According to hybrid DFT (HSE06), a (110) slab of TaIr (I4$_{1}$/amd) (9.6 Å film) has a work function φ of 3.7 eV.